Simulation summary

According to r2SCAN+rVV10, a vacuum-separated HfO2 (101) slab containing 5 cation planes and constructed from the tetragonal structure (space group P42/nmc) (indexed with a = 3.6 Å, b = 3.6 Å, c = 5.2 Å, 4 × (O → NH) per 45 Å² on each surface) (remark: not checked against measurements; it may have no barrier to the lower form; only metastable) has a surface stress f along the 7.13 Å cell axis (f > 0 for tension) of 5.30 N/m, an in-plane surface stress normal to the 7.13 Å lattice vector (positive = tensile) of 5.60 N/m and a magnitude of the surface shear stress along the 7.13 Å cell edge of 0.03 N/m.

According to HSE06 on r2SCAN+rVV10 geometries, zinc blende GaN co-doped with 12.5% Li and 12.5% Nb on the cation sites (fully relaxed Ga36Li6Nb6N48 supercell, one special quasi-random structure) (remark: this method missed its lab check) has a calculated VBM–CBM gap (counting any defect levels) of 1.76 eV.

According to rev-vdW-DF2//r2SCAN+rVV10, bis(ethylbenzene)molybdenum adsorbed on a full inhibitor layer of trimethoxy(propyl)silane (bound by Si(nPr)(OMe)3 → SiC5H13O2* + CH2O* + ½ H2; 2.0 per nm²) on clean Mo(110) surface (1.54 nm² supercell) (remark: not checked against measurements) has an energy of molecular adsorption, with negative values meaning bound of -0.74 eV.

At the LAK on r2SCAN geometries level, a Ga atom (bonded to 4 O; 3.36 Å from the defect) at an O vacancy (charge +2; the missing O was bonded to 2 In and 1 Ga; nearest metals In at 2.2 Å, In at 2.4 Å, Ga at 2.8 Å, Ga at 3.1 Å and Ga at 3.4 Å) in amorphous indium-gallium oxide (1:1 In:Ga) (remark: such values missed their lab check; a learned potential made the glass; includes a lasting rearrangement of the glass) shows a ⁷¹Ga QCC (C_Q) of 20.0 MHz.

According to optB88-vdW on rev-vdW-DF2 geometries, an ordered monolayer of the alcohol C4H10O (R-OH → RO* + ½ H2, R = butyl) on bare W(110) surface (grafting density 4.04 molecules/nm², 2 per simulation cell) (remark: not checked against measurements) has a per-molecule reaction energy ΔEr (from the uncoated surface and gaseous reactant, ΔEr < 0 favorable) of -1.98 eV.

At the binary-encounter-Bethe (BEB) theory on Hartree-Fock orbitals with an ωB97M-V threshold level, gaseous Ni(CO)3(PF3) (name: tricarbonyl(trifluorophosphine)nickel) (remark: not checked against measurements; its ionization threshold is unsure; Hartree-Fock's electronic state may differ from DFT's) shows a maximum total EI cross section of 15.3 Å² and an electron energy E_max at peak ionization cross section of 115 eV.

According to r2SCAN with semicore states, an O atom (bonded to 4 In at 2.19 to 2.30 Å) in amorphous indium gallium zinc oxide with an atomic ratio of In:Ga:Zn = 10:1:1 (undefected host, quenched structure no. 3) (remark: such values missed their lab check; a learned potential made the glass) has a nuclear quadrupole coupling constant C_Q of ¹⁷O of 2.60 MHz.

At the r2SCAN-D4/SMD//B3LYP-D4 level, the aqueous cleavage of the Si-C bond of Si(OH)3-CH2SiH3 (a cluster model of SiC or SiCO) by water (3 further explicit waters, in pure water, an alternative to the lowest path found, dissociative path) (remark: this method missed its lab check) shows a largest free energy barrier at 25 °C measured from the reactants or any preceding minimum of 172.8 kJ mol⁻¹.

According to r2SCAN on r2SCAN+rVV10 geometries, a free-standing (-111) film of 5 cation layers cut from monoclinic (P21/c) Hf0.5Zr0.5O2 (Hf and Zr in alternate planes, with 3 NH3 taken up on each face per 44 Å² cell) (remark: not checked against measurements; sensitive to the arrangement of H) has an absolute electrostatic potential energy difference between the vacuum regions on either side of the slab of 0.02 eV.

According to DFT (r2SCAN), a Zn atom (bonded to 3 O; 3.28 Å from the defect) at an O vacancy holding one H (charge -1; as H on metal; the missing O was bonded to 2 Ga and 1 Zn; nearest metals Ga at 2.0 Å, Ga at 2.2 Å, In at 2.6 Å, Zn at 2.6 Å and Ga at 3.3 Å) in low-density non-crystalline InGaZnO4 (mass density 5.24 g/cm³) (remark: such values missed their lab check; a learned potential made the glass; it may ionize in a larger cell; metals trap two of the electrons, and in HSE06 such forms are almost never as stable as charge +1) has a QCC C_Q for Zn-67 of 50.9 MHz and a quadrupolar asymmetry parameter ηQ of 0.44.

According to ωB97M-V//ωB97X-D3(BJ), the gas-phase dissociation SiH(NHtBu)2⁺ → Si(NHtBu)2 + H⁺ (remark: not checked against measurements) has a D(0 K) of 9.94 eV.

According to PBE0-D3(BJ)//ωB97X-D3(BJ), the reaction MoI(g) → Mo(g) + I(g) (remark: not checked against measurements; includes a large, rough spin-orbit shift) has a bond dissociation energy at 0 K of 2.60 eV.

According to r2SCAN+SOC, MnP-type IrSi (r2SCAN-relaxed structure, b < a < c) (remark: the lattice has imaginary phonons at 295 K in one or more functionals) has a ballistic conductance per unit area across the (111) plane of 0.563 ×10¹⁵ S/m².

According to r2SCAN-D4//ωB97X-D3(BJ), the gas-phase ion-pair formation e⁻ + MoCl5(NHMe) → MoCl4(NHMe)⁺ + Cl⁻ + e⁻ (remark: not checked against measurements) has a thermochemical threshold Eth(0 K) of 6.50 eV.

At the DFT (r2SCAN) level, an O atom (bonded to 1 In and 3 Zn; 3.26 Å from the defect) at interstitial H (charge +1; as a hydroxyl; nearest metals Zn at 2.5 Å, Zn at 2.5 Å, In at 2.5 Å, Ga at 2.8 Å and Ga at 2.8 Å) in amorphous In-Ga-Zn oxide (In:Ga:Zn = 4:2:3) (remark: such values missed their lab check; a learned potential made the glass) shows a nuclear quadrupole coupling constant C_Q of ¹⁷O of -3.40 MHz and a quadrupolar asymmetry parameter ηQ of 0.62.

At the DFT (r2SCAN) level, tetragonal Cu2CaSi2 [I4/mmm] (relaxed using the r2SCAN functional) shows a ballistic conductance per unit area across the (001) plane of 0.676 ×10¹⁵ S/m², a ballistic conductance per unit area across the (100) plane of 0.562 ×10¹⁵ S/m², a ballistic conductance per unit area across the (110) plane of 0.555 ×10¹⁵ S/m², a ballistic conductance per unit area across the (101) plane of 0.590 ×10¹⁵ S/m² and a ballistic conductance per unit area across the (111) plane of 0.569 ×10¹⁵ S/m².

At the HISS level, amorphous indium gallium zinc oxide (In:Ga:Zn = 1:4:1 in atomic ratio) with interstitial hydrogen (remark: a learned potential made the glass; not checked against measurements; some of its traps are shallow in r2SCAN, and may ionise in a larger cell) shows a standard deviation among sites of the energy of the hydroxyl form with two neighbouring trapped electrons minus that of the hydride form in the -1 charge state of 0.59 eV.

According to HISS + one-dimensional multiphonon theory with HSE06 coupling, Pt on Si's site in β-Si3N4 [P63/m] (net spin 0 μB at charge 0 and 1 μB at charge -1) (remark: a lower electronic state was found; other routes probably dominate; depends on where the coupling is taken; such values missed their lab check badly, and real capture can be far faster) has a direct NMP hole capture cross section, 300 K, charge state -1 of 5.5e-19 cm².

At the PBE0-D3(BJ)//ωB97X-D3(BJ) level, the formation of Al(CH3CH)(C2H5)2 and CH4 from Al(C2H5)3 and CH3 via gas-phase abstraction shows a heat of reaction ΔH at 298 K of -53.6 kJ mol⁻¹.

According to r2SCAN-D4//PBE0-D3(BJ), the gas-phase reaction BH2F → BHF + H (remark: not checked against measurements) has a bond strength as the dissociation enthalpy at T = 298 K of 416.4 kJ mol⁻¹.

According to r2SCAN+rVV10, the reaction Ge-O + HF → Ge-F + H-O of one molecule with one Ge-O bond in GeO2 in non-crystalline form (for one 1.76 Å Ge–O bond chosen for its low-energy transition state, attacked Ge coordinated by 4 O, leaving O by 2 Ge, Ge–O–Ge angle 110°) (remark: this method missed its lab check on reaction energies; a learned potential made the glass; the attacked bond doesn't fully break) has a ΔG of reaction at 25 °C, 1 bar per gas of -0.17 eV, a ΔG of reaction at 400 °C, 1 bar per gas of 0.39 eV and a ΔG of reaction at 900 °C, 1 bar per gas of 1.10 eV.

According to DFT (r2SCAN), an O interstitial in rutile SnO2 [P42/mnm] (charge 0, C2 symmetry, atom: the defect's O, with 1 O and 2 Sn as neighbours) has an on-site force constant along the stiffest axis (all other atoms fixed) of 27.2 eV/Å², a self-force constant along the middle principal axis with the rest of the lattice frozen of 14.7 eV/Å² and a lowest eigenvalue of the single-atom Hessian (all other atoms frozen) of 4.97 eV/Å².

At the transition-state theory on r2SCAN+rVV10 level, MoO2Cl2 adsorbed on a full inhibitor layer of pyridine (bound by pyridine → C5H4N* + ½ H2; 4.7 per nm²), less one molecule per cell, on bare Cu(111) (1.48 nm² cell, gas at 10 Pa) (remark: not checked against measurements; the inhibitors move aside, over an unknown barrier; with estimated vibrations) shows a log10(θ) at adsorption-desorption equilibrium for the intact molecule, 400 °C, reactions ignored of -1.5.

At the ωB97M-V//r2SCAN+rVV10 level, the reaction Mo(MeCp)(CO)2(NO) → Mo(MeCp)(CO)(NO)* + CO (Mo(MeCp)(CO)2(NO) = dicarbonyl(methylcyclopentadienyl)(nitrosyl)molybdenum) on amorphous Al2O3 with 7.2 OH per nm² (1.11 nm² cell) (remark: not checked against measurements; one patch of a glass that a learned potential made; the slab has a lower form) shows a reaction energy from the separated reactants to the adsorbed products of -0.82 eV, a ΔE_rxn (separated reactants → separated products) of -0.63 eV and an energy cost of desorbing the volatile by-product of 0.20 eV.